AlMnPd in #123 was studied in DFT (r2SCAN) (remark: the magnetic order is undecided), where its magnetic moment equals 1.35 μB per atom.

Sr12Co5FeGa6As6O18 in C222 was studied in DFT (r2SCAN), where its magnetic moment equals 0.00 μB per atom.